According to transition-state theory on ωB97M-V, the gas-phase reaction Zr(OiPr)4 → ZrH(OiPr)3 + Me2CO (remark: not checked against measurements; the saddle lies below the separated products) has a log10 of the high-pressure-limit rate constant in s⁻¹ at 200 °C of -7.9, a log10 of the high-pressure-limit rate constant in s⁻¹ at 300 °C of -4.4 and a log10 of the high-pressure-limit rate constant in s⁻¹ at 400 °C of -1.8. According to transition-state theory on ωB97M-V//PBE0-D3(BJ), the gas-phase reaction Sn(NiPr2)4 → SnH(NiPr2)3 + iPrN=CMe2 (remark: not checked against measurements) has a log10 of the high-pressure-limit rate constant in s⁻¹ at 200 °C of -14.3, a log10 of the high-pressure-limit rate constant in s⁻¹ at 300 °C of -9.4 and a log10 of the high-pressure-limit rate constant in s⁻¹ at 400 °C of -6.0. At the transition-state theory on CCSD(T)//PBE0-D3(BJ) level, the gas-phase reaction AlMe2(NiPr2) → AlHMe2 + iPrN=CMe2 (remark: not checked against measurements; the saddle lies below the separated products) shows a log10 of the high-pressure-limit rate constant in s⁻¹ at 200 °C of -2.1, a log10 of the high-pressure-limit rate constant in s⁻¹ at 300 °C of 0.6 and a log10 of the high-pressure-limit rate constant in s⁻¹ at 400 °C of 2.5. According to transition-state theory on PBE0-D3(BJ), the gas-phase reaction Hf(NMe2)3(StBu) → Hf(NMe2)3(SH) + Me2C=CH2 (remark: not checked against measurements) has a log10 of the high-pressure-limit rate constant in s⁻¹ at 200 °C of -8.7, a log10 of the high-pressure-limit rate constant in s⁻¹ at 300 °C of -4.6 and a log10 of the high-pressure-limit rate constant in s⁻¹ at 400 °C of -1.8.